When the •Si≡O3 defect near the interface of SiO2 on Si-strained Si0.75Ge0.25(110) (4.3 Å into the amorphous SiO2 from interface 2, total charge 0, reaction: Si-H → bare Si + H on a nearby anion) is calculated with HISS (remark: one path at one site in one model; the products have a lower arrangement; the same calculation in HSE06 missed its lab check), the reverse barrier is 0.85 eV and the reaction energy ΔE_r (E_FS − E_IS) is 3.25 eV.
When the reaction SiH2Cl2(g) → SiH2Cl* + Cl* (dissociative adsorption; SiH2Cl goes to the In adatom and Cl to the In rest atom) at an adatom and the nearest rest atom (bare In and bare In) on In-adatom-stabilized clean InN(0001)-(2×2) surface (surface supercell of 1.30 nm²) is calculated with HSE06-D3(BJ)//r2SCAN+rVV10 (remark: r2SCAN+rVV10 missed its lab check on barriers; a lower path may exist; its electronic state is in doubt; the path was followed in a higher electronic state), the reverse barrier is 1.87 eV.
When the etch step (*O)2SiF2 + HF(g) + NH3(g) → (*O)SiF3 + *OH + NH3(g) (HF breaking the Si-O back bond, with NH3 as the proton's relay) on hydroxylated α-quartz SiO2(0001) with 9.7 geminal silanols per nm² (cell area 1.44 nm²) is calculated with RPBE//r2SCAN+rVV10 (remark: r2SCAN+rVV10 missed its lab check on barriers; a barrierless path may exist; a higher saddle may lie on the way; the saddle covers only a later part of the step; the saddle covers only part of the step), the backward barrier from the adsorbed product state is 0.35 eV.
We ran HSE06-D3(BJ)//r2SCAN+rVV10 on the reaction H2S(g) → SH* + H* (dissociative adsorption) at two atoms of one trimer (bare As and bare As) on (2×2) reconstruction of clean GaAs(111)B (surface supercell of 1.66 nm²) (remark: r2SCAN+rVV10 missed its lab check on barriers; other bonds change too) and found that its reverse barrier is 0.23 eV.
When the reaction O-H* + HfCl4 → O-HfCl3* + HCl (first ligand exchange) on hydroxylated ZrO2 (monoclinic) (001), 7.5 bridging OH/nm^2 (surface supercell of 1.07 nm²) is calculated with rev-vdW-DF2//r2SCAN+rVV10 (remark: r2SCAN+rVV10 missed its lab check on barriers; a higher saddle may lie on the way; a lower path may exist; the saddle covers only a later part of the step; the saddle covers only part of the step), the backward barrier from the adsorbed products is 0.60 eV.
When the reaction SnH3* + H* → SnH2* + H2(g) (elimination from an adsorbed fragment; the group's H leaves with the other site's H) at two bonded surface atoms (Si-SnH3 and Si-H) on otherwise hydrogen-covered (110) surface of silicon (simulation cell of area 1.25 nm²) is calculated with RPBE//r2SCAN+rVV10 (remark: not checked against measurements; the path's product lies well above the lowest), the backward activation energy from the adsorbed product complex is 0.11 eV.
We ran rev-vdW-DF2//r2SCAN+rVV10 on the ligand transfer O* + SOF2 → O-SOF* + F*, which hands F to a top Mg atom (originally bonded to 5 O) on clean MgO(100) (cell area 1.41 nm²) (remark: not checked against measurements; its electronic state is in doubt; other bonds change too; the saddle may be that of another motion) and found that its reverse barrier is 0.94 eV.
We ran DFT-r2SCAN on defect-free O site near the all-amorphous interface of Al2O3 on In3GaZn2O8 (3.9 Å into the amorphous In3GaZn2O8 from interface 1, total charge +1, reaction: O-H → H on another O, sought towards the channel's middle) (remark: one path at one site in one model; may include a change elsewhere in the stack; the products have a lower arrangement; HSE06 and r2SCAN have different tops; not checked against measurements) and found that its reverse barrier is 0.30 eV.
When the reaction Ga(C2H5)3(g) + H* → Ga(C2H5)2* + C2H6(g) (exchange with a surface group; the molecule's C atom bonds to the surface group's H atom, and the rest of the molecule stays on the surface) at a surface Al atom on H-covered AlN(0001) surface (0.75 ML H coverage, 1.00 nm² surface cell) is calculated with rev-vdW-DF2//r2SCAN+rVV10 (remark: not checked against measurements; a higher saddle may lie on the way; a lower path may exist; other bonds change too; the saddle covers only a later part of the step; the saddle covers only part of the step), the backward barrier from the adsorbed products is 2.19 eV.
When the etch step *SH + *SH → *S + H2S(g) (H2S forming from SH and a neighbouring SH; once the site has reacted with 2 HCl) on bare ZnS(110) (zinc-blende phase) (cell area 1.22 nm²) is calculated with rev-vdW-DF2//r2SCAN+rVV10 (remark: not checked against measurements; a higher saddle may lie on the way; a spin crossing wasn't calculated; other bonds change too; the initial surface may have a lower form; the path doesn't form the gaseous product; the saddle covers only a later part of the step; the saddle covers only part of the step), the backward barrier from the adsorbed product state is 0.79 eV.
We ran HSE06-D3(BJ)//r2SCAN+rVV10 with a ωB97M-V cluster correction on the etch step (*Ge)3GeCl + Cl2(g) → (*Ge)2GeCl2 + *GeCl (Cl2 breaking the Ge-Ge back bond) on Ge(111):H (1 H per top Ge) (in-plane cell area of 1.25 nm²) (remark: r2SCAN+rVV10 missed its lab check on barriers; a ligand bridges two atoms, which the equation doesn't show; a lower path may exist; other bonds change too) and found that its reverse barrier is 1.58 eV.
We ran LC-ωPBE on an In dangling bond (backed by two As and one O) near the interface of HfO2 on In-terminated InAs(001) (0.3 Å into the InAs from interface 1, the upper cation-terminated (001) face of InAs against HfO2, total charge 0, reaction: In• + NH3 → In-NH2 + H) (remark: one path at one site in one model; the released atom ends up bonded, not free; not checked against measurements) and found that its reverse barrier is 0.95 eV.